Calculated properties

CsRbNa2S2 in P4mm / HSE12 / calculated E<sub>gap</sub> 3.69 eV
zinc-blende BeS in F-43m, +1% uniaxial strain along [001] / DFT-r2SCAN / calculated E<sub>gap</sub> 3.56 eV [measured: unstrained BeS (F-43m): band gap 5.5 eV]
trigonal Zr<sub>2</sub>Sn<sub>2</sub>PtS<sub>10</sub> in P-3m1, trigonal, at a pressure of 1.5 GPa / vdW-DF-cx / cell volume per atom 20.7 Å^3/atom
Co3NiMn4 in Im-3m / DFT-HSE06 / formation energy -0.12 eV atom⁻¹
Cd3Hg2SeTe4 in R3m / SevenNet-0 (machine-learned potential) / arithmetic mean of the Voigt and Reuss shear moduli 9.73 GPa / E<sub>Hill</sub> 26.72 GPa / elastic stiffness c11 50.39 GPa / elastic stiffness c12 28.47 GPa / elastic stiffness c13 26.11 GPa / elastic stiffness c33 54.63 GPa
tetragonal Hf<sub>3</sub>Ni<sub>2</sub>Ga in P4/mmm, tetragonal / DFT-r2SCAN / formation energy -0.39 eV atom⁻¹
monoclinic CoZnSi in P2<sub>1</sub>/m, monoclinic / MACE-MPA-0 (machine-learned potential) / formation energy -0.27 eV atom⁻¹
VMnGa in I4mm, +0.75% uniaxial strain along [001] / PET-OMat-S (machine-learned potential) / cell volume per atom 12.9 Å^3/atom
rhombohedral GeBiSe<sub>3</sub> in R-3, rhombohedral / HSE06+D3(BJ) / calculated E<sub>gap</sub> 0.72 eV
IrRhPt10 in I4/mmm, +1.5% biaxial strain in the (001) plane / DFT-r2SCAN / unit-cell edge length a 3.975 Å / lattice parameter c 23.11 Å / crystallographic density D<sub>x</sub> 20.42 g/cm³ / mean NN distance 2.755 Å / minimum first-shell distance around Rh 2.718 Å / d<sub>max</sub> from Rh to its first coordination shell 2.811 Å
Nb5Fe in Cmmm / MACE-MPA-0 (machine-learned potential) / lowest ω<sub>opt</sub>(Γ) (< 0 if imaginary) 145.5 cm-1
hexagonal ScAuO<sub>2</sub> in P6<sub>3</sub>/mmc, hexagonal, (0001) plane strained biaxially by -1% / AM05 / electron effective mass m* 0.58 mₑ
tetragonal CaRh<sub>2</sub>GeP in I4mm, tetragonal / optB88-vdW / formation energy -0.90 eV atom⁻¹
trigonal Al<sub>6</sub>NP<sub>5</sub> in P3m1, trigonal / r2SCAN-L / electron effective mass m* 0.29 mₑ
Mg4GeSe5 in I4/m / PET-OMAD-S (machine-learned potential) / Debye temperature derived from elastic moduli 353.4 K
cubic YPdP in F-43m, cubic / DFT-PBEsol / bulk modulus B 114 GPa